Computed values

formula; symmetry; case; method; result
CsTe2Se6; R-3m, No. 166; -; r2SCAN; "length of lattice vector a 9.587 angstrom; unit cell dimension c 24.29 angstrom; ρ 4.441 g/cm3; average nearest-neighbor distance 2.728 angstrom"
Hf2Nb2MoC5; R-3m, No. 166; -; MACE-MPA-0 (machine-learned potential); "elastic stiffness coefficient c44 205.6 GPa; ν_H 0.256; isotropic aggregate V_P 7.339 km s⁻¹; transverse elastic wave velocity in the polycrystal 4.204 km s⁻¹; Debye characteristic temperature from elastic data 612.8 K"
InGaSe2Te; R3m, No. 160; -; PBE+D3(BJ); "length of lattice vector a 3.974 angstrom; unit cell dimension c 26.98 angstrom; ρ 6.347 g/cm3; average nearest-neighbor distance 2.726 angstrom"
Hf2TiVO8; P2/m; +3% shear strain between [001] and [010]; SevenNet-0 (machine-learned potential); "strain energy per atom 2.563 meV atom⁻¹; shear stress σ_s 2.369 GPa"